Simulation summary

Calculations on Na2CdPaS4 (P2/m, No. 10) with r²SCAN yield a cohesive energy per atom of 4.16 eV/atom and a theoretical density of 4.73 g cm⁻³.

With r²SCAN, we obtain for Sr2Au6Ga3 (R-3c, No. 167) a modulus of the gold nuclear quadrupole coupling e²Qq/h of 281 MHz and a highest Au NQR frequency of 150 MHz.

Calculations on Sr4GaAl (P4/mmm, No. 123) with r²SCAN yield a Vzz(Ga) of -2.92 ×10²¹ V/m², a modulus of the gallium nuclear quadrupole coupling e²Qq/h of 12.1 MHz, a highest Ga NQR frequency of 6.04 MHz, a Vzz(Al) of -1.29 ×10²¹ V/m², a modulus of the aluminum nuclear quadrupole coupling e²Qq/h of 4.56 MHz and a highest Al NQR frequency of 1.37 MHz.

Calculations on C18H8B2N4S4 (P-1, No. 2) with r²SCAN+rVV10 shifted to the HSE06 gap yield an absorption coefficient at 589 nm from direct transitions of 13 per μm.